Crystal & Case & Theory & Remark & Energy of adsorption, negative when adsorption is favorable [eV] \\
\hline
NF3 on fully dehydroxylated α-quartz SiO2(0001), closed by siloxane bridges & adsorbed as the whole molecule, 0.70 per square nanometre & rev-vdW-DF2//r²SCAN+rVV10 & not checked against measurements & -0.14 \\